DFT results

According to DFT-PBEsol, trigonal InAl3Ba2O8 [No. 143] (remark: doubtful: the cell and its end members may not have kept one structure) has an energy of mixing from BaAl2O4 and BaIn2O4 in the P6322 structure of 9.176 meV/atom.